ordered Ga1.5Al0.5O3 (Cm, #8) by MACE-MPA-0+D3(BJ) (machine-learned potential) → volume 10.3 Å³/atom
TiNbRu4 (F-43m, #216) by GGA-PBEsol → volume 15.0 Å³/atom
Cs2CdPbBr6 (P4/mmm), +1.5% biaxial strain in the (100) plane by GGA-PBEsol → volume 37.8 Å³/atom
L10 NiCu, -1.6% biaxial strain parallel to (001) by GGA-PBEsol → volume 10.7 Å³/atom